PET-OMat-S (machine-learned potential) run on Pd2In3 (space group P-3m1) (remark: without LO-TO splitting) finished: highest zone-center phonon frequency = 169 cm⁻¹